DFT results

rhodium metal (Fm-3m, No. 225), atomic C adsorbate on the (111)-oriented surface, fcc-hollow adsorption of C midway between close-packed steps (type B, triangular microfacet), 3-fold coordinated by terrace Rh, C–C spacing 8.0 Å in the step direction, unreconstructed vicinal (332) with 12.3 Å terraces; GGA-PBEsol; perpendicular distance d_⊥ above the bulk-terminated terrace: 1.00 Å; shortest C-Rh interatomic distance: 1.88 Å